crystal, space group, method, volume [Å³/atom]
AlGa4P4As, Imm2, GFN1-xTB (tight binding), 22.5
SrAgNiZn, R3m, DFT-PBEsol, 21.4